Calculated properties

HSE06 predicts that monoclinic AlZnAgTe3 (Cm) has a volume per atom of 30.3 Å³ per atom.

LDA gives monoclinic AlGa2P2Sb (Cm) a volume per atom of 22.4 Å³ per atom.

optB88-vdW predicts that NiCuGaAl (F-43m) has a volume per atom of 12.7 Å³ per atom.

PET-OMat-S (machine-learned potential) predicts that tetragonal Cu2PtIr (P4mm) has a volume per atom of 13.5 Å³ per atom.

PET-MAD-S 1.6 (machine-learned potential) gives cubic BaKSb (F-43m) a volume per atom of 46.5 Å³ per atom.

r2SCAN gives orthorhombic GaZnBa (Imm2) a volume per atom of 26.3 Å³ per atom.

MACE-MPA-0 (machine-learned potential) predicts that rhombohedral BiAgLi2Br6 (R3) (+1% isotropic strain within the (0001) plane) has a volume per atom of 29.4 Å³ per atom.

PBEsol gives hexagonal TaTi2B6 (P6/mmm) a volume per atom of 8.6 Å³ per atom.

LDA gives monoclinic HfMg2O4 (C2/m) a volume per atom of 12.5 Å³ per atom.

rVV10 predicts that HfVI6 (P-31m) (remark: not the ground state) has a volume per atom of 37.1 Å³ per atom.

r2SCAN+rVV10 predicts that TaMoNiPt (Pmmm) has a volume per atom of 14.6 Å³ per atom.

BLYP predicts that orthorhombic B3N2P (Imm2) (+3.6% isotropic strain within the (100) plane) has a volume per atom of 8.6 Å³ per atom.

HSE06 gives monoclinic Bi3AuIn2 (Cm) a volume per atom of 28.3 Å³ per atom.

HSE06 predicts that tetragonal Ga2ZnMgSr (I-4m2) has a volume per atom of 22.5 Å³ per atom.

optB88-vdW gives antiperovskite Mg3NSb (at 6 GPa) a volume per atom of 15.9 Å³ per atom.

r2SCAN gives LiPdAu6 (I4/mmm) a volume per atom of 16.6 Å³ per atom.

r2SCAN predicts that Y3Pd2Cu (P4/mmm) has a volume per atom of 21.2 Å³ per atom.

r2SCAN+D3(BJ) gives Nb3TeSe8 (C2/m) a volume per atom of 23.4 Å³ per atom.

optB86b-vdW gives triclinic ZrRbKClI3Br2 (P1) a volume per atom of 36.2 Å³ per atom.

PBEsol gives monoclinic AlAuPdMg2 (C2/c) a volume per atom of 17.9 Å³ per atom.

LDA gives monoclinic SiGe (C2/m) a volume per atom of 20.6 Å³ per atom.

r2SCAN+rVV10 gives orthorhombic RuNb2 (Fmmm) a volume per atom of 16.4 Å³ per atom.

SCAN predicts that VMnFeSn (F-43m) (remark: doubtful: a missing or small moment may come from starting with too little spin, or none) has a volume per atom of 13.0 Å³ per atom.

r2SCAN predicts that monoclinic ThCdK2Te4 (P2/m) has a volume per atom of 36.6 Å³ per atom.